formula	space group	case	functional	remark	result	expt.
B2 ScCu	No. 221	-	RPBE	not checked against measurements	electron-phonon coupling parameter 0.358; transport electron-phonon coupling constant λtr 0.431; ωln (log-averaged phonon frequency) 12.6 meV	-
rock-salt titanium monocarbide	-	-	RPBE	not checked against measurements	electron-phonon coupling parameter 0.210; transport electron-phonon coupling constant λtr 0.227; ωln (log-averaged phonon frequency) 46.9 meV	-
C15 Al₂Sc	-	-	RPBE	not checked against measurements	electron-phonon coupling parameter 0.262; transport electron-phonon coupling constant λtr 0.277; ωln (log-averaged phonon frequency) 24.3 meV	-
Heusler LiAg₂In	No. 225	-	r²SCAN with spin–orbit coupling	not checked against measurements	electron-phonon coupling parameter 0.447; transport electron-phonon coupling constant λtr 0.450; ωln (log-averaged phonon frequency) 7.29 meV	-
PdBi	No. 194	-	r²SCAN with spin–orbit coupling	not checked against measurements	electron-phonon coupling parameter 0.433; λtr (∥ a) 0.425; transport EPC constant λtr (c axis) 0.458; ωln (log-averaged phonon frequency) 8.22 meV	-
Cu₂Al₃	No. 164	-	DFT-PBEsol	not checked against measurements	electron-phonon coupling parameter 0.243; λtr (∥ a) 0.252; transport EPC constant λtr (c axis) 0.256; ωln (log-averaged phonon frequency) 19.9 meV	-
MgPd₅P	No. 123	-	r²SCAN with spin–orbit coupling	not checked against measurements	electron-phonon coupling parameter 0.174; λtr (∥ a) 0.178; transport EPC constant λtr (c axis) 0.172; ωln (log-averaged phonon frequency) 16.4 meV	-
NiSi	Pmmn	with the a axis shorter than b	DFT-r2SCAN	not checked against measurements	electron-phonon coupling parameter 0.204; λtr (∥ a) 0.298; transport e-ph coupling strength in the b direction, λtr,b 0.255; transport EPC constant λtr (c axis) 0.202; ωln (log-averaged phonon frequency) 22.0 meV	-
β-molybdenum monoboride	No. 63	-	DFT-r2SCAN	not checked against measurements	electron-phonon coupling parameter 0.579; λtr (∥ a) 0.612; transport e-ph coupling strength in the b direction, λtr,b 0.572; transport EPC constant λtr (c axis) 0.627; ωln (log-averaged phonon frequency) 30.1 meV	-
HfCo₂Si₂	No. 139	-	r²SCAN with spin–orbit coupling	not checked against measurements	electron-phonon coupling parameter 0.223; λtr (∥ a) 0.250; transport EPC constant λtr (c axis) 0.231; ωln (log-averaged phonon frequency) 21.5 meV	-
fcc aluminum	-	-	DFT-r2SCAN	not checked against measurements	electron-phonon coupling parameter 0.393; transport electron-phonon coupling constant λtr 0.323; ωln (log-averaged phonon frequency) 26.7 meV	electron–phonon coupling constant = 0.38 (by McMillan's formula)
YRu2Si2	I4/mmm	-	DFT-r2SCAN	not checked against measurements	electron-phonon coupling parameter 0.289; λtr (∥ a) 0.302; transport EPC constant λtr (c axis) 0.307; ωln (log-averaged phonon frequency) 21.3 meV	-